Computed values

When O2 Ti1 (Pmmn, No. 59) is calculated with r²SCAN+rVV10, the energy of formation is -3.3 eV/atom. In experiments on O2 Ti1 (rutile, P42/mnm), the formation enthalpy is -945 kJ/mol, or -3.26 eV/atom (298.15 K). We ran r²SCAN on Zr4O2N3 (P-3m1) and found that its energy of formation is -2.4 eV/atom. We ran r²SCAN on BaSc3InN2 (P4/nmm) and found that its energy of formation is -1.3 eV/atom. When Ag2 Ba1 Se4 Si1 (I222, No. 23) is calculated with r²SCAN+rVV10, the energy of formation is -0.9 eV/atom. We ran HSE06+D3 on Bi2 In4 S9 (P21/m, No. 11) and found that its energy of formation is -0.6 eV/atom. When Ta7B2C6 (P-3m1) is calculated with r²SCAN, the energy of formation is -0.7 eV/atom. When Cd2TeS (P-4m2) is calculated with r²SCAN+rVV10, the energy of formation is -0.6 eV/atom. We ran r²SCAN on Sr4 Te3 (R-3m, No. 166) and found that its energy of formation is -1.7 eV/atom.